With r2SCAN+rVV10, we obtain for R-3m As(0001) on Pnma Ca2Sn(101) a shortest interatomic distance across the interface of 2.63 Å and an interface dipole Δ of 1.35 eV.

With r2SCAN+rVV10, we obtain for L12 NbIr3(100)/rock-salt CdO(100) a shortest interatomic distance across the interface of 1.93 Å and an interface dipole Δ of 1.55 eV.

With a dielectric-dependent hybrid with spin–orbit coupling, we obtain for the Ba0.5Sr0.5HfO3/PbHfO3 interface, strained to PbHfO3 (001) a valence band step from PbHfO3 to Ba0.5Sr0.5HfO3 of -1.127 eV, a theoretical energy gap of Ba0.5Sr0.5HfO3 of 5.985 eV and a theoretical energy gap of PbHfO3 of 3.484 eV.

Calculations on NiSi/AlGaAs2(001) with r2SCAN with HSE06 band edges (remark: this method failed a lab check: a barrier's change between two contacts on one III–V crystal; this method failed a lab check: a barrier's change between two nitrides or other such compounds on Si or Ge) yield an n-type SBH of 0.80 eV and a p-type SBH of 0.94 eV.

With r2SCAN+rVV10 with HSE06 band edges, we obtain for Fm-3m KH(100) on P42/mnm TiO2(100) a valence band step from TiO2 to KH of 2.43 eV and a conduction band step from TiO2 to KH of 3.56 eV.

With r2SCAN+rVV10 with HSE06 band edges, we obtain for a TaN(100) contact to 1L-SnO (remark: the sheet didn't stay whole; this method failed a lab check: a barrier's change between two contacts, against spectra) an n-type SBH of 1.806 eV and a p-type SBH of 2.182 eV.

With r2SCAN+rVV10 with HSE06 band edges, we obtain for the cubic ZnGa2O4(110)/perovskite GdScO3(001) heterojunction (remark: 4f levels left out) a valence band step from GdScO3 to ZnGa2O4 of -0.72 eV and a conduction band step from GdScO3 to ZnGa2O4 of -2.59 eV.

Calculations on the In0.0625Al0.9375N/Al0.5Ga0.5N interface, strained to AlN (0001) with HSE06 with spin–orbit coupling yield a conduction band step from In0.0625Al0.9375N to Al0.5Ga0.5N of -0.345 eV, a theoretical energy gap of In0.0625Al0.9375N of 4.974 eV and a theoretical energy gap of Al0.5Ga0.5N of 4.367 eV.

With r2SCAN+rVV10, we obtain for monoclinic Ni3Sn4(100)/hexagonal C(0001) a work of separation per unit area of 0.67 J/m^2, a shortest interatomic distance across the interface of 2.14 Å and a contact potential difference Φ(Ni3Sn4) − Φ(C) of -0.12 eV.

Calculations on hexagonal WC(10-10)/tetragonal TeO2(101) with r2SCAN+rVV10 (remark: this method failed a lab check: work of separation) yield a work of separation per unit area of 0.55 J/m^2.

With r2SCAN+rVV10, we obtain for Ni(001) in contact with Sr-terminated SrZrO3(101) (orthorhombic perovskite type) an interfacial spacing d of 2.38 Å.

Calculations on substitutional B on the Si site at the β-Si3N4/Si(111) interface (sheet concentration of 1.95×10¹⁴ atoms/cm²) with r²SCAN (remark: another sort of site lies lower; a nearly equal site gives another shift; an idealized interface; this method failed its lab check) yield a relative energy of a dopant substituting for Si in bulk beta-Si3N4 (main interface site = 0) of 2.08 eV.

With r2SCAN+rVV10, we obtain for orthorhombic BaB2Se6(001)/tetragonal CdZnTe2(100) [zincblende (110)] a work of separation per unit area of 0.28 J/m^2, a shortest interatomic distance across the interface of 2.87 Å and an interface dipole Δ of -0.09 eV.

Calculations on ScH2/α-Ga2O3(0001) with r2SCAN with HSE06 band edges (remark: this method failed its lab check) yield an n-type SBH of -0.01 eV and a p-type SBH of 4.63 eV.

With r2SCAN+rVV10 with HSE06 band edges, we obtain for tetragonal Nb4N5(001) on top of tetragonal HgCdTe2(100) [zincblende (110)] (remark: this method failed a lab check: a barrier's change between two metals on one substrate) an n-type SBH of -0.21 eV and a p-type SBH of 0.64 eV.

With r2SCAN with HSE06 band edges, we obtain for Re/O-terminated diamond(111) (remark: this method failed its lab check) an n-type SBH of 3.22 eV and a p-type SBH of 2.07 eV.